[r2SCAN meta-GGA] non-crystalline In–Ga–Zn oxide with [In]:[Ga]:[Zn] = 1:4:1, Ga atom (neighbours O at 1.82, 1.84, 1.96, 2.07 and 2.26 Å; nearest metal Zn at 2.97 Å; 2.34 Å from the defect) at interstitial H (charge +1; as a hydroxyl; nearest metals Ga at 2.3 Å, Zn at 2.4 Å, Zn at 2.4 Å, Ga at 2.7 Å and Ga at 3.0 Å) (remark: not checked against measurements; a learned potential made the glass; without the cell's charged background, about 0.2 eV higher per unit of positive charge; with the core hole its sign may differ): initial-state ΔBE(Ga 1s) vs. the Ga mean in the defect-free film = 0.41 eV, ΔEB(Ga 1s, initial state) with respect to the same site in the defect-free cell = 0.37 eV
[r2SCAN meta-GGA] amorphous In-Ga-O with In:Ga = 1:5, Ga atom (neighbours O at 1.86, 1.89 and 1.90 Å; H at 1.54 Å; nearest metal Ga at 3.09 Å; 1.54 Å from the defect) at an O vacancy holding one H (charge -1; as H on metal; the missing O was bonded to 3 Ga; nearest metals Ga at 1.7 Å, Ga at 1.8 Å, Ga at 2.2 Å, In at 3.2 Å and Ga at 3.4 Å) (remark: not checked against measurements; a learned potential made the glass; metals trap two of the electrons, and in HSE06 such forms are almost never as stable as charge +1; without the cell's charged background, about 0.2 eV higher per unit of positive charge; with the core hole its sign may differ): initial-state ΔBE(Ga 1s) vs. the Ga mean in the defect-free film = 0.38 eV, ΔEB(Ga 1s, initial state) with respect to the same site in the defect-free cell = 0.53 eV